Simulation summary

Q: What does WC give for AgAlGeSeS3 (P1, #1) (remark: doubtful)?
A: The reciprocal of the direction-averaged inverse hole effective mass is 1.628 mₑ.

Task: estimate the SCAN result for TaAg2In (P4mm, #99).
Answer: volume 17.9 Å^3/atom

Q: What does r²SCAN+rVV10 give for NbSnPt2Se8 (P2/m, #10) (remark: without LO-TO splitting)?
A: The maximum zone-center phonon frequency (no LO-TO splitting) is 241 cm^-1.

Q: What does r²SCAN give for SrAgZnGa2 (I-4m2, #119)?
A: The E_form is -0.37 eV atom⁻¹.

Q: What does PET-OMat-S (machine-learned potential) give for Mg2HgZn2Te5 (R3m, #160)?
A: The Voigt–Reuss–Hill shear modulus is 14.54 GPa, the isotropic Young's modulus in the Voigt–Reuss–Hill (VRH) scheme is 38.50 GPa, the elastic tensor component C11 is 58.63 GPa, the elastic tensor component C12 is 26.30 GPa, the elastic tensor component C13 is 22.42 GPa and the elastic tensor component C33 is 68.24 GPa.

Q: What does SCAN+rVV10 give for HfGeSe4 (I41/a, #88) (uniaxially strained by +2.4% along [100], zero transverse strain)?
A: The average DOS within approximately ±0.4 eV of the Fermi level is 0.271 states/eV per atom.

Task: estimate the PBEsol result for V3PtB4 (Pmmm, #47).
Answer: E_form -0.74 eV atom⁻¹

Q: What does r²SCAN give for ordered Sn0.125Si0.875 (R3, #146) ((0001) biaxial strain, ε∥ = +4.5%, ε⊥ = 0)?
A: The mean nearest-neighbour distance is 2.415 angstrom, the smallest first-neighbour distance of silicon is 2.352 angstrom and the longest Si bond length in the first coordination shell is 2.703 angstrom.